Calculated properties

formula & case & theory & remark & result \\
\hline
monoclinic HfO₂ & In–vacancy defect pair (InHf–VO), in its lowest form at each charge & HSEsol & the supercell may bias an open shell's anisotropy; not checked against measurements & P_min (q = +2, E_F at VBM), lowest principal value of the elastic dipole tensor P_ij (P > 0 for expansion) -0.5 eV; intermediate principal value of the elastic dipole tensor (positive = expansive) for charge state +2, Fermi level at the VBM 2.0 eV; P_1 in the +2 charge state for E_F = E_v (elastic dipole principal values ordered P_1 ≥ P_2 ≥ P_3, positive for dilatation of the crystal) 6.9 eV \\
Sn-doped polar orthorhombic Hf₀.₅Zr₀.₅O₂ (Pca2₁) with Sn on 6.25% of cation sites & (111) film at +2% biaxial strain, one quasi-random Hf15Zr15Sn2O64 cell, uniform polarization reversal with the polar and spacer layers swapping roles & r²SCAN & not checked against measurements & energy of the switched state referenced to the as-built state, dopants staying on the same sites 0.4 meV per formula unit; half of the polarisation reversal 2P_s along the c-axis 40.9 μC/cm² \\